GeSb2Se4 (R-3m) by r²SCAN (remark: doubtful: it includes the strain energy of another functional's geometry) → formation enthalpy 0.02 eV per atom
SnC₃Si₁₂ (I4̄m2, #119) by PET-OMAD-S (machine-learned potential) → formation enthalpy 0.29 eV per atom
Li3AgMg2C4O12 (P1) by r2SCAN+rVV10 (remark: doubtful: it includes the strain energy of another functional's geometry) → formation enthalpy -1.97 eV per atom
SrFe₂As₂ (I4/mmm, #139) by r²SCAN (remark: doubtful: it includes the strain energy of another functional's geometry) → formation enthalpy -0.42 eV per atom